Computed values

With transition-state theory on HSE06-D3(BJ)//r²SCAN+rVV10, we obtain for trimethylindium adsorbed on a full inhibitor layer of aniline (bound by aniline + OH* → C6H6N* + H2O; 4.2 per nm²) on amorphous HfO2 with 6.7 OH per nm² (1.19 nm² cell) (remark: not checked against measurements; one patch of a glass that a learned potential made; with estimated vibrations) an Arrhenius parameter E<sub>a</sub> of molecular desorption at 250 °C of 0.57 eV, a common logarithm of k<sub>des</sub> in s⁻¹ for the molecularly adsorbed species leaving intact at 150 °C of 9.5, a common logarithm of k<sub>des</sub> in s⁻¹ for the molecularly adsorbed species leaving intact at 250 °C of 10.8 and a common logarithm of k<sub>des</sub> in s⁻¹ for the molecularly adsorbed species leaving intact at 350 °C of 11.7.